Simulation summary

| formula | symmetry | method | remark | isochoric specific heat at 298 K [J/(g K)] |
|---|---|---|---|---|
| LiCaVF₆ | P312 | r²SCAN+U | - | 0.886 |
| Cs₂KBP₂ | C2/m | r²SCAN+rVV10 | - | 0.353 |
| Ga4CO4 | Cmc21 | r2SCAN | - | 0.461 |
| hexagonal La2O3 | P-3m1 | r2SCAN | - | 0.331 |
| SrGa₄O₇ | C2/c | r2SCAN | - | 0.471 |
| Sr₂SnS₄ | Ama2 | r²SCAN+rVV10 | - | 0.383 |
| CuZrF₆ | P-1 | r2SCAN | - | 0.631 |
| Cu₂InGaTe₄ | I-42m | r²SCAN+rVV10 | - | 0.234 |
| Ba₂SeF₂ | I4/mmm | r²SCAN+rVV10 | - | 0.301 |
| PdGaF₆ | P-1 | r2SCAN | - | 0.567 |
| NiSb₂F₁₂ | P-1 | r²SCAN+U+rVV10 | - | 0.565 |
| Ag₂Zn₂TeO₆ | C2/m | r2SCAN | - | 0.382 |
| Pb2O(SO4) | C2/m | r2SCAN | - | 0.280 |
| LiMnO(PO₄) | P-1 | r²SCAN+U | - | 0.758 |
| Cu₂ZnSiTe₂S₂ | Fmm2 | r2SCAN | - | 0.340 |
| SrTi₂O₅ | Cmcm | r2SCAN | - | 0.583 |
| BiF5 | I4/m | r²SCAN+rVV10 | - | 0.415 |
| sulvanite-type Cu3TaSe4 | P-43m | r2SCAN | - | 0.275 |
| BaPt₂S₄ | P2₁/m | r2SCAN | - | 0.239 |
| BaSnF₄ | P4/nmm | r²SCAN+rVV10 | - | 0.411 |
| Bi₂Cu₂O₂SeS | P4mm | r2SCAN | - | 0.267 |
| GaSi₃C₃N | Pm | r2SCAN | - | 0.559 |
| Sr2GeSe2S2 | Ama2 | r²SCAN+rVV10 | - | 0.347 |
| Li₂BeSiTe₄ | I-4 | r²SCAN+rVV10 | - | 0.315 |
| PbTeF6 | P21/c | r2SCAN | - | 0.389 |
| KVOF3 | Pnma | r²SCAN+U | - | 0.756 |
| ordered Ba₀.₇₅Sr₀.₂₅S | Cmmm | r²SCAN+rVV10 | - | 0.304 |
| Eu(OH)3 | P63/m | r2SCAN | Force constants that were fitted to randomly displaced supercells do give a clearly imaginary mode, which these waves may have missed | 0.556 |
| SnGe₂O₆ | C2/c | r2SCAN | - | 0.446 |
| γ-BiB₃O₆ | P2₁/c | r2SCAN | - | 0.399 |
| Ba₂Sb₂O₇ | Imma | r2SCAN | - | 0.346 |
| RbPbPS₄ | P2₁2₁2₁ | r²SCAN+rVV10 | - | 0.344 |